Computed values

- Ca2In4S7O [R3m]: LDA (remark: doubtful: it includes the strain energy of another functional's geometry) mixing energy relative to CaIn2O4 and CaIn2S4 in the Fd-3m structure 41.15 meV/atom
- In4Ca2S5O3 [#8]: r2SCAN+D3(BJ)-ATM (remark: doubtful: it includes the strain energy of another functional's geometry) mixing energy relative to CaIn2O4 and CaIn2S4 in the Fd-3m structure 55.95 meV/atom
- In4Ca2SO7 [#160]: r2SCAN+D3(BJ)-ATM (remark: doubtful: it includes the strain energy of another functional's geometry) mixing energy relative to CaIn2O4 and CaIn2S4 in the Fd-3m structure 44.60 meV/atom